Computed values

1. SrCaCu2As2 (space group P-3m1): PET-MAD-S 1.6 (machine-learned potential) volume 21.0 Å^3/atom